Crystal & Symmetry & System & Theory & Remark & Result & experiment \\
\hline
gamma′-trinickel aluminide & #221 & - & HSE06 & - & computed band gap E$_{g}$ 0.0 eV & band gap = 0 eV (Cu3Au type, a metal, no gap) \\
Al$_{2}$GaPAs$_{2}$ & #156 & external pressure of 2 GPa & PET-OMAD-S (machine-learned potential) & - & κ$_{l}$,avg (300 K) 28.21 W/(m·K); lattice thermal conductivity perpendicular to the c axis at 300 K 31.84 W/(m·K); c-axis phonon thermal conductivity κ$_{ph}$ at T = 300 K 20.93 W/(m·K); average lattice thermal conductivity of the isotopically pure crystal at 300 K 28.45 W/(m·K) & - \\
ScZr4Cu & P4/mmm & - & HSE06 & doubtful: it includes the strain energy of another functional's geometry & E$_{form}$ 0.0 eV/atom & - \\
Cd$_{6}$MgO$_{7}$ & #44 & - & PBEsol & - & E$_{form}$ -1.2 eV/atom & - \\
Ga$_{2}$InP$_{3}$ & #119 & - & HSE06 & - & computed band gap E$_{g}$ 2.1 eV & - \\
PbIn$_{2}$Cl$_{2}$Br$_{2}$ & #12 & - & r2SCAN+rVV10 & - & transverse elastic wave velocity in the polycrystal 0.976 km s⁻¹; Debye temperature from elastic constants 102.5 K & - \\
Cu & Fm-3m & -1% uniaxial strain along [110] & r2SCAN & - & EPC constant λ 0.126; electronic mean free path ℓ at 300 K 40.73 nm & unstrained Cu (Fm-3m): electron–phonon coupling constant = 0.08 (femtosecond pump-probe reflectivity) \\
Cu4Zn2Si2SeS7 & Pm & - & HSE06 & - & highest Γ-point phonon frequency of the simulation cell 521.9 cm⁻¹; alloy formation enthalpy from the Pmn21 parent compounds Cu$_{2}$ZnSiS$_{4}$ and Cu$_{2}$ZnSiSe$_{4}$ 5.142 meV/atom & - \\
Ca$_{2}$K$_{2}$SbAs & #99 & - & MACE-MPA-0+D3(BJ) (machine-learned potential) & - & E$_{form}$ -0.8 eV/atom & - \\
zirconium molybdate & #164 & - & HSE06+BSE & - & lowest direct exciton binding energy 1.264 eV; E$_{opt}$ (first bright exciton) 3.684 eV; RI at 589 nm (incl. excitons) 2.098 & - \\
In$_{2}$S$_{2}$Se & #109 & - & sX-LDA & - & computed band gap E$_{g}$ 2.2 eV & - \\
Mo$_{2}$Ti$_{2}$S$_{5}$Te$_{3}$ & #156 & [1-100] axis strained uniaxially by +0.75% & rVV10 & - & computed band gap E$_{g}$ 0.0 eV & - \\
PtMgP & #187 & - & r2SCAN & - & volume per atom 17 A^3/atom & - \\
antifluorite magnesium silicide & - & - & LMBJ & - & computed band gap E$_{g}$ 0.5 eV & band gap = 0.77 eV (cubic) \\
RhInF$_{6}$ & #148 & - & PET-MAD-S 1.6+D3(BJ) (machine-learned potential) & - & bulk modulus K 51 GPa & - \\
Ta$_{2}$SrBa$_{3}$O$_{9}$ & #164 & - & MN15 & - & computed direct gap E$_{g}$,dir 6.770 eV & - \\
Rb3WO3F3 & R3 & - & PBEsol & - & c$_{33}$ 34.50 GPa; c$_{44}$ 16.70 GPa; Poisson's ratio (Hill) 0.326; speed of sound (longitudinal, polycrystalline) 3.215 km s⁻¹; transverse elastic wave velocity in the polycrystal 1.633 km s⁻¹; Debye temperature from elastic constants 204.6 K & - \\
CsMg4P3 & P4/mmm & - & PET-OMat-S (machine-learned potential) & without LO-TO splitting & highest Γ-point phonon frequency 351 cm⁻¹ & - \\
AuCs$_{2}$As & #63 & external pressure of 2 GPa & HISS+SOC & - & computed band gap E$_{g}$ 1.4 eV & - \\
Rb$_{2}$Ca$_{2}$SbBi & #99 & [100] axis strained uniaxially by -1.5% & r2SCAN+D4 & - & E$_{strained}$ − E$_{unstrained}$ 0.990 meV/atom; σ (uniaxial, tension positive) -0.507 GPa & - \\
LuYO$_{3}$ & #62 & ε$_{biax}$ = +4.5% in the (001) plane & PBEsol & - & lowest zone-center optical phonon frequency (negative if imaginary) 69.04 cm⁻¹; orientationally averaged electronic relative permittivity ε$_{r}$,∞ 4.524; directionally averaged long-wavelength refractive index 2.127 & - \\
IrPS & P213 & +3.6% uniaxial strain along [001] & r2SCAN & without LO-TO splitting & highest Γ-point phonon frequency 465 cm⁻¹ & - \\
Cu2ZnSiSSe3 & Cm & - & r2SCAN-L & - & average electron effective mass 0.14 m₀ & - \\
TeSe$_{2}$ & #5 & [010] axis strained uniaxially by +0.8% & r2SCAN+D3(BJ) & - & computed direct gap E$_{g}$,dir 0.915 eV & - \\